When VTaNb₂C₂ in Cm is calculated with PET-OMat-S (machine-learned potential), the G_Hill is 88.12 GPa, the Hill-averaged Young's modulus is 232.7 GPa, the isotropic Poisson ratio (VRH) is 0.320, the longitudinal wave velocity of the polycrystalline aggregate is 6.050 km s⁻¹, the transverse elastic wave velocity in the polycrystal is 3.113 km s⁻¹ and the Debye temperature from elastic constants is 436.5 K.
We ran EAM (force field) on Zr4Al in I4/m and found that its G_Hill is 21.60 GPa, its Hill-averaged Young's modulus is 59.80 GPa, its c11 is 108.1 GPa, its c12 is 69.59 GPa, its c13 is 80.92 GPa and its c33 is 96.24 GPa.
When Pb₂CdMgP₄ in I4̄ is calculated with PET-OMat-S+D3(BJ) (machine-learned potential), the G_Hill is 20.62 GPa, the Hill-averaged Young's modulus is 54.77 GPa, the c11 is 68.14 GPa, the c12 is 45.55 GPa, the c13 is 44.95 GPa and the c33 is 70.24 GPa.
We ran LDA on BTaO₄ in F4̄3m and found that its G_Hill is 37.42 GPa, its Hill-averaged Young's modulus is 103.3 GPa, its c11 is 178.9 GPa, its c12 is 126.9 GPa and its c44 is 47.74 GPa.
When HgMg3S2Te2 in P3m1 is calculated with MACE-MPA-0 (machine-learned potential), the G_Hill is 14.53 GPa, the Hill-averaged Young's modulus is 38.90 GPa, the c11 is 64.35 GPa, the c12 is 34.89 GPa, the c13 is 26.86 GPa and the c33 is 57.79 GPa.
We ran PET-OMAD-S (machine-learned potential) on ordered GaP₀.₄As₀.₆ in I4̄m2 and found that its G_Hill is 40.02 GPa, its Hill-averaged Young's modulus is 100.6 GPa, its c11 is 130.2 GPa, its c12 is 26.35 GPa, its c13 is 51.15 GPa and its c33 is 103.4 GPa.
We ran MACE-MPA-0 (machine-learned potential) on MgPdYGe₂ in I4̄m2 and found that its G_Hill is 39.24 GPa, its Hill-averaged Young's modulus is 102.6 GPa, its c11 is 137.6 GPa, its c12 is 59.36 GPa, its c13 is 64.45 GPa and its c33 is 150.4 GPa.
We ran MACE-MPA-0 (machine-learned potential) on InGa₂Al₃As₄Bi₂ in Cm and found that its G_Hill is 21.20 GPa, its Hill-averaged Young's modulus is 55.64 GPa, its highest Γ-point phonon frequency of the simulation cell is 314.5 1/cm, its isotropic Poisson ratio (VRH) is 0.312, its longitudinal wave velocity of the polycrystalline aggregate is 3.829 km s⁻¹ and its transverse elastic wave velocity in the polycrystal is 2.002 km s⁻¹.
When CdAgCl3 in P-31m is calculated with SevenNet-0 (machine-learned potential), the G_Hill is 4.13 GPa, the Hill-averaged Young's modulus is 11.33 GPa, the c11 is 40.96 GPa, the c12 is 24.84 GPa, the c13 is 6.20 GPa and the c33 is 12.27 GPa.
When Zn₄KP₂As in P4/mmm is calculated with PBEsol+SOC, the G_Hill is 17.88 GPa, the Hill-averaged Young's modulus is 46.65 GPa, the c11 is 111.9 GPa, the c12 is 12.93 GPa and the c13 is 17.10 GPa.
We ran MACE-MPA-0+D3(BJ) (machine-learned potential) on GaInAg₂GeO₆ in C2 and found that its G_Hill is 32.84 GPa, its Hill-averaged Young's modulus is 88.85 GPa, its highest Γ-point phonon frequency of the simulation cell is 609.7 1/cm, its ΔH_mix relative to Ag₂In₂GeO₆ (C2/m) and Ag₂Ga₂GeO₆ (C2/m) is 12.10 meV/atom, its isotropic Poisson ratio (VRH) is 0.353 and its longitudinal wave velocity of the polycrystalline aggregate is 4.854 km s⁻¹.
We ran SevenNet-l3i5 (machine-learned potential) on SnSc₂ in P6₃/mmc and found that its G_Hill is 20.54 GPa, its Hill-averaged Young's modulus is 55.71 GPa, its c11 is 105.0 GPa, its c12 is 67.29 GPa, its c13 is 33.84 GPa and its c33 is 104.2 GPa.
When Zn₅CdSSe₅ in Cm is calculated with Stillinger-Weber (force field), the G_Hill is 31.96 GPa, the Hill-averaged Young's modulus is 83.18 GPa, the isotropic Poisson ratio (VRH) is 0.301, the longitudinal wave velocity of the polycrystalline aggregate is 4.653 km s⁻¹, the transverse elastic wave velocity in the polycrystal is 2.482 km s⁻¹ and the Debye temperature from elastic constants is 289.8 K.
We ran PET-OMat-S (machine-learned potential) on Sn3SiO8 in R-3 and found that its G_Hill is 111.0 GPa, its Hill-averaged Young's modulus is 284.2 GPa, its c11 is 391.5 GPa, its c12 is 160.0 GPa, its c13 is 104.2 GPa and its c33 is 424.1 GPa.
When Ga₂SiSe in I4̄2d is calculated with PET-OMAD-S+D3(BJ) (machine-learned potential), the G_Hill is 33.13 GPa, the Hill-averaged Young's modulus is 84.87 GPa, the c11 is 92.71 GPa, the c12 is 51.60 GPa, the c13 is 48.57 GPa and the c33 is 98.11 GPa.
When Ag₂CuTa₄ in Cmmm is calculated with PET-OMat-S (machine-learned potential), the G_Hill is 65.81 GPa, the Hill-averaged Young's modulus is 175.1 GPa, the isotropic Poisson ratio (VRH) is 0.330, the longitudinal wave velocity of the polycrystalline aggregate is 4.303 km s⁻¹, the transverse elastic wave velocity in the polycrystal is 2.166 km s⁻¹ and the Debye temperature from elastic constants is 281.4 K.
When VW₃N₄ in Pm is calculated with PET-MAD-S 1.6 (machine-learned potential), the G_Hill is 94.64 GPa, the Hill-averaged Young's modulus is 253.4 GPa, the isotropic Poisson ratio (VRH) is 0.339, the longitudinal wave velocity of the polycrystalline aggregate is 5.665 km s⁻¹, the transverse elastic wave velocity in the polycrystal is 2.797 km s⁻¹ and the Debye temperature from elastic constants is 416.6 K.
We ran PET-MAD-S 1.6+D3(BJ) (machine-learned potential) on TePI in P3m1 and found that its G_Hill is 15.86 GPa, its Hill-averaged Young's modulus is 39.64 GPa, its c11 is 66.41 GPa, its c12 is 20.88 GPa, its c13 is 10.15 GPa and its c33 is 36.24 GPa.
We ran GGA-PBEsol on SiC in Pnnm and found that its G_Hill is 157.7 GPa, its Hill-averaged Young's modulus is 377.0 GPa, its isotropic Poisson ratio (VRH) is 0.195, its Vickers hardness HV from an empirical formula is 23.82 GPa, its longitudinal wave velocity of the polycrystalline aggregate is 11.64 km s⁻¹ and its transverse elastic wave velocity in the polycrystal is 7.162 km s⁻¹. In experiments on SiC (6H, P63mc), the Poisson's ratio is 0.17. In experiments on SiC (hexagonal, P63mc), the Knoop hardness is 2400 kgf/mm². In experiments on SiC (phase not stated), the shear modulus is 200 GPa (ceramic), the longitudinal speed of sound is 11.94 km/s (ceramic, sintered, 3.16 g/cm3) and the transverse speed of sound is 7485 m/s (ceramic). In experiments on SiC (α (6H), P63mc), the Young's modulus is 450 GPa.
We ran PET-OMat-S (machine-learned potential) on Y2PdTe in R3m and found that its G_Hill is 26.11 GPa, its Hill-averaged Young's modulus is 68.57 GPa, its c11 is 85.35 GPa, its c12 is 41.30 GPa, its c13 is 50.40 GPa and its c33 is 100.9 GPa.
We ran GGA-PBEsol on Mg₄SSe₂Te in P4̄m2 and found that its G_Hill is 14.14 GPa, its Hill-averaged Young's modulus is 38.54 GPa, its c11 is 72.40 GPa, its c12 is 29.79 GPa and its c13 is 41.70 GPa.
We ran PET-OMat-S (machine-learned potential) on V3Zn6Al2Ga in C2/m and found that its G_Hill is 70.81 GPa, its Hill-averaged Young's modulus is 176.6 GPa, its highest Γ-point phonon frequency of the simulation cell is 321.4 1/cm, its ΔH_mix relative to VZn₂Ga (P4/mmm) and VZn₂Al (P4/mmm) is 0.978 meV/atom, its isotropic Poisson ratio (VRH) is 0.247 and its longitudinal wave velocity of the polycrystalline aggregate is 5.681 km s⁻¹.
When Al₆ZrTi₂ in P6/mmm is calculated with PET-OMat-S (machine-learned potential), the G_Hill is 56.74 GPa, the Hill-averaged Young's modulus is 143.1 GPa, the c11 is 168.7 GPa, the c12 is 72.57 GPa, the c13 is 64.46 GPa and the c33 is 158.3 GPa.
We ran GGA-PBEsol on ZnMgHg₄Se₄Te₂ in C222 and found that its G_Hill is 15.17 GPa, its Hill-averaged Young's modulus is 41.23 GPa, its highest Γ-point phonon frequency of the simulation cell is 265.4 1/cm, its ΔH_mix relative to Hg₂ZnSe₂Te (I4̄m2) and Hg₂MgSe₂Te (I4̄m2) is -1.243 meV/atom, its isotropic Poisson ratio (VRH) is 0.359 and its longitudinal wave velocity of the polycrystalline aggregate is 3.137 km s⁻¹.